| Formula | Symmetry | System | Theory | Remark | Result |
|---|---|---|---|---|---|
| Si: silicon with 3 B and 1 Ga added, and 3 Si removed, in charge state −1, structure ce05ec | - | - | Our DFT code (PBEsol) | - | energy referenced to the starting point -0.93 eV |
| CaSO₄ | I4̄2m | - | r2SCAN meta-GGA | - | magnetization M 0.0 μB per atom |
| Pb₂AlSbO₆ | Fm3̄m | - | r2SCAN+rVV10 | - | effective hole mass mh* along the direction of largest mass 0.70 m₀; vertical energy spacing from the valence band edge to the next band below 0.25 eV; minimum interband spacing to the next-higher band over near-edge electron states 4.60 eV; minimum VB1–VB2 splitting over states near the VBM 0.16 eV |
| Sm₂SeF₄ | R3̄m | - | r2SCAN meta-GGA | - | calculated density 7.10 g/cm^3; formation energy with respect to competing phases -6 meV atom⁻¹ |
| Ca₂GaTaO₆ | P2₁/c | - | r2SCAN meta-GGA | - | calculated density 6.18 g/cm^3; formation energy with respect to competing phases -18 meV atom⁻¹; atomisation energy per atom 6.25 eV per atom |
| doped Al₃GaSb₄ layer (d = 0.65 µm, N = 1·10¹⁵ cm⁻³) | - | - | VASP (mBJ) | - | BV 20.0 V; electron drift velocity under breakdown conditions 0.476 10⁷ cm/s; field at which a hole creates 10⁴ electron–hole pairs per centimetre travelled 0.308 MV/cm |
| LaOs2B2 | Fddd | (111) surface | r2SCAN meta-GGA | on (111), with the saddle 0.16 eV below the gas | Ea(N₂(g) dissociative adsorption, r2SCAN) 0.00 eV |
| Pd₃As₂Se₂ | P3̄m1 | (0001) face | r2SCAN meta-GGA | - | surface formation energy 0.1 J/m2 |